DFT results

Formula, Space group, Functional, Lowest q = 0 optical phonon frequency ν_opt (minus sign if imaginary) [cm^-1]
CoPd₃Si₄, Pm, MACE-MPA-0 (machine-learned potential), 83.80